First-principles data

We ran r2SCAN+rVV10 on (Sr,Nb)-codoped HfO2 in the non-polar Pbcn phase, with Sr on 6.25% and Nb on 12.5% of cation sites (stress-free, Hf26Nb4Sr2O64 SQS supercell, one configuration) and found that its effective coordination number of oxygen is 2.8 and its mean O bond length is 2.071 Å.
We ran DFT (r2SCAN) on polar orthorhombic HfO2 (space group Pca2_1) with 3.12% of the cations replaced by Sc and 3.12% by V (stress-free, one Hf30ScVO64 SQS, homogeneous ferroelectric reversal, oxygen shifting across the cation planes via the Pbcm phase) (remark: not checked against measurements) and found that its transition-state energy for polarization switching, relative to the initial polar state is 173.1 meV per formula unit, its energy offset of the reversed-polarization state from the starting state, without dopant migration is -1.0 meV per formula unit and its spontaneous polarization P_s (half the switched charge along c) is 73.6 μC/cm².
When a nitrogen dopant on an oxygen site complexed with a scandium dopant on a zirconium site (N_{O}–Sc_{Zr}) in monoclinic zirconia (charge -1, spin 1/2, on the O site with 4 Zr at a mean 2.21 Å, about C1 symmetry, nucleus: Zr with 6 O at 2.09 to 2.25 Å and 1 N at 2.21 Å, 2.21 Å from the atom with the most spin) is calculated with PBEsol on HSE06 geometries (remark: this charge is never the stable one; the isotropic part lacks core polarization), the ⁹¹Zr dipolar hyperfine term T (A∥ = a_iso + 2T) is 0.50 MHz.
When the reaction Al(N(CH3)3)* → Al* + N(CH3)3* on Rh(111) precovered with 9.9 AlCl per nm² (1.01 nm² cell) is calculated with r2SCAN+rVV10//rev-vdW-DF2 (remark: this method puts whole depositions too far uphill; the surface itself rearranges; the layer rearranges into a higher form than its reference, and a lower one may exist; an adsorbed state may be short-lived; the slab's lower magnetic state isn't used), the ΔE_rxn (species adsorbed separately) is -0.51 eV.
When V_Al near the Al2O3/Al0.25Ga0.75N(0001) interface (6.0 Å into Al0.25Ga0.75N from interface 1, Ga-polarity (0001) face of Al0.25Ga0.75N touching Al2O3, 4 bonds to N) is calculated with HISS (remark: one site in one model; a broken-symmetry spin state; the same calculation in HSE06 missed its lab check), the effective correlation energy U_eff at charge state 0 is 0.20 eV.
We ran hybrid DFT (HSE06) on Au on Hf's site in 1T-HfS2 (P-3m1) (remark: this charge state isn't settled) and found that its d_NN(Au–S) at q = +1 is 2.44 Å, its Au dopant offset from the lattice site at q = +1 is 0.01 Å, its d_NN(Au–S) at q = 0 is 2.42 Å, its Au dopant offset from the lattice site at q = 0 is 0.00 Å, its d_NN(Au–S) at q = -1 is 2.40 Å and its Au dopant offset from the lattice site at q = -1 is 0.00 Å.
When an O atom (in C3H8O3V; bonded to C and V) of the adsorbed product of the step O-VO(OiPr)2* + H2O → O-VO(OH)(OiPr)* + iPrOH (earlier: VO(OiPr)3 binds at O-H and loses OiPr as iPrOH) on α-cristobalite SiO2(101) with 4.9 single silanols per nm² (coverage 0.61 per nm²) is calculated with PBEsol ΔSCF on r2SCAN+rVV10 geometries (remark: its lab check passed, but had no case like this; the product may have lower forms), the O 1s binding energy (referenced to the vacuum level of the adsorbate-free surface, calibrated to one measured line) is 537.58 eV and the ΔBE(O 1s) vs. the substrate peak is -0.36 eV.
When diffusion of the interstitial O along the coincidence interface of Al3Sc(111) with Ti(0001) (matched at 1:4 surface cells, rotated by 0°, Ti strained by -1.6% and -1.6%) is calculated with DFT-PBEsol (remark: the same calculation in r2SCAN missed its lab check; an idealized interface; the defect probably lies lower away from the interface), the defect segregation energy with respect to bulk Al3Sc (negative = bound) is -1.63 eV.
When interstitial Fe in wurtzite ZnO (P63mc) (charge +2, 4 unpaired electrons, no free-carrier scattering, 1e20 defects/cm³) is calculated with PBEsol (partly with r2SCAN force constants) + T-matrix and Boltzmann transport (remark: the same calculation in r2SCAN missed its lab check on dopants that give free carriers; the defect's scattering is probably a little low; leaves out scattering by the defect's spin or reorientation; the longest shear waves are probably too slow; sensitive to a small gap between the defect's levels), the average phonon-defect scattering rate at 0.5 THz is 0.046 ns⁻¹ and the average phonon-defect scattering rate at 1 THz is 1.3 ns⁻¹.
When a bilayer of PtSSe (S-Pt-Se from the bottom) on PtSSe (Se-Pt-S from the bottom) in AcB CaB stacking (registry given bottom first, anions in caps) is calculated with DFT (LDA) (remark: not checked against measurements), the van der Waals gap (distance between facing atomic planes) is 2.538 Å, the electrostatic potential of the top vacuum region relative to the bottom one is -128.3 mV, the rigid-layer shear (C) mode frequency is 21.2 cm^-1, the interlayer breathing mode frequency in the rigid-layer approximation is 34.0 cm^-1 and the avg. ESP at upper-layer atoms minus avg. ESP at lower-layer atoms is -115.1 mV.
We ran DFT (r2SCAN) on an added W atom in a-W36Si14N50 (atom relaxed after insertion at the largest voids, unweighted mean over sites) (remark: this method missed its lab check; a learned potential made the glass; an estimate, as the glass settled further at some sites; other atoms move most in some hops; single hops understate the barrier to diffusion) and found that its saddle-point solution energy of the lowest-barrier hop vs. bulk W is 2.44 eV.
We ran TASK on r2SCAN geometries on InAs (F-43m) with Pb replacing 1.56% of the In atoms (2.8×10²⁰ cm⁻³) (periodic impurity array (q = 0), undoped r2SCAN+rVV10 latt. params., w/o SOC) (remark: not checked against measurements; dopant states pin the Fermi level, so the carrier count is an estimate) and found that its total magnetic moment per dopant is 0.78 μ_B, its Pb magnetic moment is 0.11 μ_B and its spin moment on the atoms adjacent to Pb is 0.30 μ_B.
When a recoiling As atom in InGaAs2 (CuAu-ordered zinc blende structure, bonded to 2 Ga and 2 In, 144-atom cell at 0 K, kicked along [1 -0.15 -0.7], 42° from pointing at a bonded neighbour, on a line that passes 1.1 Å from the As atom 4.2 Å ahead, one trajectory after a recoil of 15.7 eV) is calculated with HSE06 on r2SCAN geometries (remark: not checked against measurements), the E_stored (relaxed defect configuration) is 5.87 eV.
When the reaction SiI* + H* → HI* + Si* on Si-terminated NiSi2(111) precovered with 15.6 Si per nm² (1.15 nm² cell) is calculated with harmonic transition-state theory on r2SCAN+rVV10//rev-vdW-DF2 (remark: the same calculation in rev-vdW-DF2 missed its lab check on clean surfaces' barriers; the surface itself rearranges; no saddle, and the path may rise further), the log10 of the site-normalized forward rate constant in s⁻¹ at unit coverages, 200 °C is -5.2, the log10 of the site-normalized forward rate constant in s⁻¹ at unit coverages, 300 °C is -2.0 and the log10 of the site-normalized forward rate constant in s⁻¹ at unit coverages, 400 °C is 0.2.
When the reaction Si2Cl6* → SiCl2SiCl3* + Cl* on Si-terminated tetragonal MoSi2(112) precovered with 3.0 (Cp) per nm² (cell cross-section 1.65 nm^2) is calculated with harmonic transition-state theory on RPBE//rev-vdW-DF2 (remark: the layer rearranges into a higher form than its reference, and a lower one may exist; the search may have missed a lower arrangement of the layer; may be too fast, as any rise to the separated fragments isn't counted), the log₁₀ of the reaction probability per gas-surface collision at 300 °C, without blocking by the layer is -21.7.
When a gold interstitial defect (Au_{i}) in orthorhombic GeAsSe (Pnna, No. 52) is calculated with r2SCAN+rVV10 with HSE06 band edges (remark: a lower state may be missing; spin-orbit coupling matters here, and is left out; less sure for a partly filled d or f shell), the charge-state transition level (+/−) referenced to the VBM is 1.80 eV and the charge-state transition level (+/−) under the CBM is 0.47 eV.